Calculated properties

α-cristobalite SiO2(101) with 4.9 single silanols per nm², S atom (in a molecule with no bond to the surface; bonded to H and C; accepting an H bond from O) of intact adsorbed PhSH, coverage 0.61 per nm² | HSE06 ΔSCF on r2SCAN+rVV10 geometries (remark: its lab check passed, but had no case like this) | core-level S 2p3/2 binding energy (from the vacuum level of the adsorbate-free surface, calibrated to one measured line): 169.26 eV
Cl/GaAs(110) with 5.9 Cl atoms nm⁻² adsorbed on the originally clean surface, removal of one surface atom as GaCl(g), 1.35 nm² cell | r2SCAN+rVV10 (remark: not checked against measurements; a rebuilt layer, which a real surface needn't reach; an upper bound) | removal energy (at the easiest site found, with any ligands taken from the surface): 2.66 eV
gas-phase dissociative electron attachment e⁻ + SiF2(SMe) → SiF2 + SMe⁻ | ωB97M-V//ωB97X-D3(BJ) (remark: not checked against measurements) | thermochemical threshold energy at 0 K: -0.34 eV
reaction Ir(cod)* → Ir(cyclo[CCH2CH2CHCHCH2CH2CH])* + H* on Ir(111), cod: 1,5-cyclooctadiene | optB88-vdW//rev-vdW-DF2 (remark: this method puts whole depositions too far uphill) | reaction energy (each species adsorbed separately): -0.05 eV